r²SCAN + Kubo-Greenwood on PBEsol geometries gives randomly distributed Ir_Al substitutional defects in Al (Fm-3m) (12.0 per 100 lattice sites, atoms at rest, averaged over directions) a residual electrical resistivity of 58.4 μΩ·cm and a ρ_res/c (c = defect concentration) of 4.9 μΩ cm per % of sites.
r²SCAN + Kubo-Greenwood on PBEsol geometries predicts that randomly distributed F_Si substitutional defects in NiSi2 (nickel silicide) (Fm-3m) (5.8 per 100 lattice sites, or 9% of the Si sites, atoms at rest, averaged over directions) (remark: many defects may have changed form on relaxing; not fully relaxed) has a residual electrical resistivity of 150 μΩ·cm and a ρ_res/c (c = defect concentration) of 26 μΩ cm per % of sites.
r²SCAN + Kubo-Greenwood on PBEsol geometries predicts that randomly distributed S_Mo substitutional defects in Mo (Im-3m) (6.0 per 100 lattice sites, atoms at rest, averaged over directions) has a residual electrical resistivity of 51.5 μΩ·cm and a ρ_res/c (c = defect concentration) of 8.6 μΩ cm per % of sites.
r²SCAN + Kubo-Greenwood on PBEsol geometries predicts that randomly distributed Mg_Ti substitutional defects in TiSi2 (titanium silicide) (Fddd) (6.2 per 100 lattice sites, or 19% of the Ti sites, atoms at rest, averaged over directions) has a residual electrical resistivity of 103 μΩ·cm and a ρ_res/c (c = defect concentration) of 17 μΩ cm per % of sites.
r²SCAN + Kubo-Greenwood on PBEsol geometries gives randomly distributed Hf_Al substitutional defects in Ni-Al compound NiAl (Pm-3m) (11.8 per 100 lattice sites, or 24% of the Al sites, atoms at rest, averaged over directions) (remark: not fully relaxed) a residual electrical resistivity of 74.4 μΩ·cm and a ρ_res/c (c = defect concentration) of 6.3 μΩ cm per % of sites.
PBEsol + Kubo-Greenwood gives randomly distributed Zn_Ir substitutional defects in Ir (Fm-3m) (12.0 per 100 lattice sites, atoms at rest, averaged over directions) a residual electrical resistivity of 48.7 μΩ·cm and a ρ_res/c (c = defect concentration) of 4.1 μΩ cm per % of sites.
r²SCAN + Kubo-Greenwood on PBEsol geometries predicts that amorphous Ni54Al36C10 (a-Ni54Al36C10) (melt-quenched, atoms at rest) (remark: this method missed its lab check on glasses; some light atoms bonded to each other; not fully relaxed; a learned potential made the glass) has a residual electrical resistivity of 155 μΩ·cm.
LDA + Kubo-Greenwood on PBEsol geometries predicts that randomly distributed Ti_Al substitutional defects in Cu-Al compound CuAl2 (I4/mcm) (6.2 per 100 lattice sites, or 9% of the Al sites, atoms at rest, averaged over directions) has a residual electrical resistivity of 63.6 μΩ·cm and a ρ_res/c (c = defect concentration) of 10 μΩ cm per % of sites.
LDA + Kubo-Greenwood on PBEsol geometries predicts that randomly distributed Ru_Al substitutional defects in Ru-Al compound Ru2Al3 (I4/mmm) (12.0 per 100 lattice sites, or 20% of the Al sites, begun with parallel moments, atoms at rest, averaged over directions, two spin channels in parallel) (remark: spin mixing could raise it; a cell changed shape, which a film might not allow) has a residual electrical resistivity of 245 μΩ·cm and a ρ_res/c (c = defect concentration) of 20 μΩ cm per % of sites.
PBEsol + Kubo-Greenwood predicts that randomly distributed Ar_Sc substitutional defects in Al-Sc compound Al3Sc (Pm-3m) (5.8 per 100 lattice sites, or 23% of the Sc sites, atoms at rest, averaged over directions) (remark: over 15% unsure, as the sampled cells differ; many defects may have changed form on relaxing) has a residual electrical resistivity of 72.0 μΩ·cm and a ρ_res/c (c = defect concentration) of 12 μΩ cm per % of sites.
r²SCAN + Kubo-Greenwood on PBEsol geometries gives anti-site disordering in CoSi (cobalt silicide) (P213) (long-range order parameter 0.90, where 1 is ordered and 0 random, begun with parallel moments, atoms at rest, averaged over directions, two spin channels in parallel) (remark: not checked against measurements; spin mixing could raise it; unreliable and perhaps mostly an artifact, as the method gives even the perfect crystal a sizable resistivity; the host has few or slow carriers, so it may be off severalfold; this functional tends to overestimate metals' moments) a residual electrical resistivity of 372 μΩ·cm.